| compound | space group | case | method | result |
|---|---|---|---|---|
| AlₓTi₁₋ₓN (x = 0.75) | P6₃mc | randomly mixed alloy | r²SCAN | average magnitude of the local Ti spin moment (atomic spheres) 0.19 Bohr magnetons |
| CaIrₓPt₁₋ₓO₃ (x = 0.5) | Cmcm | randomly mixed alloy | r²SCAN | average magnitude of the local Ir spin moment (atomic spheres) 0.42 Bohr magnetons |
| BaSrCuO₃ | Immm | randomly mixed alloy | r²SCAN | average magnitude of the local Cu spin moment (atomic spheres) 0.43 Bohr magnetons |
| Sr₂V₀.₂₅Ir₀.₇₅O₄ | I4/mmm | randomly mixed alloy | r2SCAN+U | average magnitude of the local Ir spin moment (atomic spheres) 0.30 Bohr magnetons; average magnitude of the local V spin moment (atomic spheres) 0.29 Bohr magnetons |
| GdNiₓFe₁₋ₓO₃ (x = 0.75) | Pnma | randomly mixed alloy | r2SCAN+U | average magnitude of the local Gd spin moment (atomic spheres) 6.86 Bohr magnetons; average magnitude of the local Ni spin moment (atomic spheres) 1.28 Bohr magnetons; average magnitude of the local Fe spin moment (atomic spheres) 3.67 Bohr magnetons; average magnitude of the local O spin moment (atomic spheres) 0.05 Bohr magnetons |
| LaTiₓGa₁₋ₓO₃ (x = 0.25) | Pnma | randomly mixed alloy | r2SCAN+U | average magnitude of the local Ti spin moment (atomic spheres) 0.65 Bohr magnetons |
| NiₓZn₁₋ₓTiO₃ (x = 0.75) | R3̄ | randomly mixed alloy | r2SCAN+U | average magnitude of the local Ni spin moment (atomic spheres) 1.69 Bohr magnetons |
| Ni0.2Mg0.8Au2F8 | P21/c | random alloy | r2SCAN+U | average magnitude of the local Ni spin moment (atomic spheres) 1.74 Bohr magnetons |